Within HSE06, a nearest-neighbor Hᵢ–S_Si pair in elemental silicon (charge 0, spin 1/2, about C3v symmetry, nucleus: Si with 1 H at 1.52 Å and 3 Si at 2.33 Å, 4.53 Å from the atom with the most spin) (remark: the cell is far too small for this state; the isotropic part lacks core polarization) is found to have a weakest principal silicon-29 hyperfine coupling of -31.7 MHz, a ²⁹Si principal hyperfine coupling constant (intermediate in magnitude) of -31.7 MHz and a silicon-29 hyperfine interaction along the principal axis of strongest coupling of -32.3 MHz.
Within HSE06, a nearest-neighbor Cl_C–Al_Si pair in 4H-carborundum (4H polytype, charge -1, spin 1/2, on the hexagonal site of C and the quasi-cubic site of Si, about C1 symmetry, nucleus: Si with 4 C at 1.88 to 1.90 Å, 2.65 Å from the atom with the most spin) (remark: rough, as it's sensitive to the k-mesh; the isotropic part lacks core polarization) is found to have a weakest principal silicon-29 hyperfine coupling of -26.5 MHz, a ²⁹Si principal hyperfine coupling constant (intermediate in magnitude) of -26.8 MHz and a silicon-29 hyperfine interaction along the principal axis of strongest coupling of -30.4 MHz.